crystal	space group	measured	method	remark	result
CsMgTiF6	Imma, orthorhombic	-	r²SCAN+U shifted to the HSE06 gap	-	refractive index at long wavelengths 1.47; electronic permittivity 2.17; refractive index at 589 nm 1.48; birefringence at long wavelengths 0.011; birefringence at 589 nm 0.010; Abbe number 74
SrSiO3	P212121, orthorhombic	SrSiO3 (monoclinic): refractive index = 1.637 (at 589 nm, larger of two listed indices)	r²SCAN shifted to the HSE06 gap	-	refractive index at long wavelengths 1.64; electronic permittivity 2.69; refractive index at 589 nm 1.65; birefringence at long wavelengths 0.014; birefringence at 589 nm 0.014; Abbe number 68
Ca4ZrN4	P-1, triclinic	-	r²SCAN shifted to the HSE06 gap	-	refractive index at long wavelengths 2.33; electronic permittivity 5.41; refractive index at 589 nm 2.49; birefringence at long wavelengths 0.032; birefringence at 589 nm 0.048; onset of direct absorption at 1 per μm 2.71 eV
C14H12O6S3	C2/c, monoclinic	-	r²SCAN+rVV10 shifted to the HSE06 gap	-	refractive index at long wavelengths 1.90; electronic permittivity 3.63; refractive index at 589 nm 2.09; birefringence at long wavelengths 0.594; birefringence at 589 nm 0.956; onset of direct absorption at 1 per μm 2.47 eV
TlSmS2	R-3m	-	r²SCAN+rVV10 shifted to the HSE06 gap	-	refractive index at long wavelengths 2.57; electronic permittivity 6.61; refractive index at 589 nm 2.75; birefringence at long wavelengths 0.048; birefringence at 589 nm 0.060; onset of direct absorption at 1 per μm 3.13 eV
ScPSe2S2	P-1, triclinic	-	r²SCAN+rVV10 shifted to the HSE06 gap	-	refractive index at long wavelengths 2.54; electronic permittivity 6.47; refractive index at 589 nm 2.78; birefringence at long wavelengths 0.275; birefringence at 589 nm 0.363; onset of direct absorption at 1 per μm 2.25 eV
ZnMnSnO4	P4122, tetragonal	-	r²SCAN+U shifted to the HSE06 gap	-	refractive index at long wavelengths 1.94; electronic permittivity 3.77; refractive index at 589 nm 2.00; birefringence at long wavelengths 0.002; birefringence at 589 nm 0.002; onset of direct absorption at 1 per μm 2.72 eV
Rb3TeS2	P-62m, hexagonal	-	r²SCAN+rVV10 shifted to the HSE06 gap	-	refractive index at long wavelengths 1.95; electronic permittivity 3.80; refractive index at 589 nm 2.11; birefringence at long wavelengths 0.500; birefringence at 589 nm 0.760; onset of direct absorption at 1 per μm 2.94 eV
niningerite (MgS)	-	refractive index = 2.271 (B1, at 589 nm), electronic permittivity = 5.11 (rock-salt)	r²SCAN shifted to the HSE06 gap	-	refractive index at long wavelengths 2.25; electronic permittivity 5.05; refractive index at 589 nm 2.32; Abbe number 24; onset of direct absorption at 1 per μm 4.85 eV; calculated onset above band gap 1.05 eV
K2PdI4	I4/mmm, tetragonal	-	r²SCAN+rVV10 shifted to the HSE06 gap	-	refractive index at long wavelengths 2.00; electronic permittivity 4.01; refractive index at 589 nm 2.16; birefringence at long wavelengths 0.373; birefringence at 589 nm 0.542; onset of direct absorption at 1 per μm 2.72 eV
C15H15NO2	P-1, triclinic	-	r²SCAN+rVV10 shifted to the HSE06 gap	-	refractive index at long wavelengths 1.97; electronic permittivity 3.88; refractive index at 589 nm 2.22; birefringence at long wavelengths 0.750; birefringence at 589 nm 1.143; onset of direct absorption at 1 per μm 2.43 eV
BiScO3	R3c, rhombohedral	-	r²SCAN shifted to the HSE06 gap with spin–orbit coupling	-	refractive index at long wavelengths 2.33; electronic permittivity 5.42; refractive index at 589 nm 2.43; birefringence at long wavelengths 0.062; birefringence at 589 nm 0.080; Abbe number 18
NaCu2TaSe4	P-42m, tetragonal	-	r²SCAN+rVV10 shifted to the HSE06 gap	-	refractive index at long wavelengths 2.30; electronic permittivity 5.31; refractive index at 589 nm 2.48; birefringence at long wavelengths 0.210; birefringence at 589 nm 0.277; onset of direct absorption at 1 per μm 2.91 eV
Na3AcS3	R-3, rhombohedral	-	r²SCAN+rVV10 shifted to the HSE06 gap	-	refractive index at long wavelengths 1.98; electronic permittivity 3.93; refractive index at 589 nm 2.06; birefringence at long wavelengths 0.009; birefringence at 589 nm 0.009; Abbe number 18
CsLu5Se8	C2/m, monoclinic	-	r²SCAN+rVV10 shifted to the HSE06 gap	-	refractive index at long wavelengths 2.45; electronic permittivity 6.01; refractive index at 589 nm 2.62; birefringence at long wavelengths 0.095; birefringence at 589 nm 0.139; onset of direct absorption at 1 per μm 2.79 eV
C12H28N4O2P2	P-1, triclinic	-	r²SCAN+rVV10 shifted to the HSE06 gap	-	refractive index at long wavelengths 1.64; electronic permittivity 2.68; refractive index at 589 nm 1.66; birefringence at long wavelengths 0.130; birefringence at 589 nm 0.156; Abbe number 35
C6H4Cl2CoN2	Pnma, orthorhombic	-	r²SCAN+rVV10 shifted to the HSE06 gap	-	refractive index at long wavelengths 1.72; electronic permittivity 2.96; refractive index at 589 nm 1.75; birefringence at long wavelengths 0.284; birefringence at 589 nm 0.302; Abbe number 33
C7H7NO5	P21/c, monoclinic	-	r²SCAN+rVV10 shifted to the HSE06 gap	-	refractive index at long wavelengths 1.66; electronic permittivity 2.75; refractive index at 589 nm 1.68; birefringence at long wavelengths 0.133; birefringence at 589 nm 0.136; Abbe number 36
C9H6O2	P-1, triclinic	-	r²SCAN+rVV10 shifted to the HSE06 gap	-	refractive index at long wavelengths 1.85; electronic permittivity 3.42; refractive index at 589 nm 1.92; birefringence at long wavelengths 0.612; birefringence at 589 nm 0.704; Abbe number 15
Gd3MnGaS7	P63, hexagonal	-	r²SCAN shifted to the HSE06 gap	-	refractive index at long wavelengths 2.52; electronic permittivity 6.38; refractive index at 589 nm 2.67; birefringence at long wavelengths 0.038; birefringence at 589 nm 0.056; Abbe number 12
LiCeOSe	P4/nmm, tetragonal	-	r²SCAN shifted to the HSE06 gap	-	refractive index at long wavelengths 2.10; electronic permittivity 4.42; refractive index at 589 nm 2.16; birefringence at long wavelengths 0.059; birefringence at 589 nm 0.061; Abbe number 25
Ba2OsO5(OH)	Cm	-	r²SCAN shifted to the HSE06 gap	-	refractive index at long wavelengths 2.18; electronic permittivity 4.73; refractive index at 589 nm 2.27; birefringence at long wavelengths 0.202; birefringence at 589 nm 0.203; onset of direct absorption at 1 per μm 1.53 eV
Rb2SnI2Br4	I4/m, tetragonal	-	r²SCAN+rVV10 shifted to the HSE06 gap	-	refractive index at long wavelengths 1.97; electronic permittivity 3.88; refractive index at 589 nm 2.11; birefringence at long wavelengths 0.092; birefringence at 589 nm 0.174; onset of direct absorption at 1 per μm 2.33 eV
Cr2NbV3(PO4)6	P1, triclinic	-	r²SCAN+U shifted to the HSE06 gap	-	refractive index at long wavelengths 1.81; electronic permittivity 3.27; refractive index at 589 nm 1.88; birefringence at long wavelengths 0.080; birefringence at 589 nm 0.101; onset of direct absorption at 1 per μm 2.21 eV
BiIn2AlS6	C2/c, monoclinic	-	r²SCAN+rVV10 shifted to the HSE06 gap	-	refractive index at long wavelengths 2.59; electronic permittivity 6.70; refractive index at 589 nm 2.82; birefringence at long wavelengths 0.132; birefringence at 589 nm 0.188; onset of direct absorption at 1 per μm 2.80 eV
RaPoI	Immm, orthorhombic	-	r²SCAN+rVV10 shifted to the HSE06 gap	-	refractive index at long wavelengths 2.30; electronic permittivity 5.27; refractive index at 589 nm 2.54; birefringence at long wavelengths 0.435; birefringence at 589 nm 0.796; onset of direct absorption at 1 per μm 2.77 eV
RbKSr2Bi2	P4mm, tetragonal	-	r²SCAN shifted to the HSE06 gap with spin–orbit coupling	-	refractive index at long wavelengths 2.65; electronic permittivity 7.02; refractive index at 589 nm 3.26; birefringence at long wavelengths 0.058; birefringence at 589 nm 0.176; onset of direct absorption at 1 per μm 1.24 eV
RbCaScBr6	P-31c, trigonal	-	r²SCAN+rVV10 shifted to the HSE06 gap	-	refractive index at long wavelengths 1.74; electronic permittivity 3.03; refractive index at 589 nm 1.78; birefringence at long wavelengths 0.011; birefringence at 589 nm 0.012; Abbe number 27
PbH4Se	Cmcm, orthorhombic	-	r²SCAN shifted to the HSE06 gap with spin–orbit coupling	-	refractive index at long wavelengths 2.56; electronic permittivity 6.53; refractive index at 589 nm 3.24; birefringence at long wavelengths 0.829; birefringence at 589 nm 1.976; onset of direct absorption at 1 per μm 2.28 eV
Ba2HoTaO6	Fm-3m, cubic	-	r²SCAN shifted to the HSE06 gap	4f levels left out	refractive index at long wavelengths 2.01; electronic permittivity 4.05; refractive index at 589 nm 2.05; Abbe number 37; onset of direct absorption at 1 per μm 5.21 eV; calculated onset above band gap 0.22 eV
CaIn2I4	C2/m, monoclinic	-	r²SCAN+rVV10 shifted to the HSE06 gap	-	refractive index at long wavelengths 2.34; electronic permittivity 5.48; refractive index at 589 nm 2.54; birefringence at long wavelengths 0.162; birefringence at 589 nm 0.290; Abbe number 7.9
CaSbO2At	Cmcm	-	r²SCAN shifted to the HSE06 gap	-	refractive index at long wavelengths 2.30; electronic permittivity 5.29; refractive index at 589 nm 2.42; birefringence at long wavelengths 0.120; birefringence at 589 nm 0.154; Abbe number 15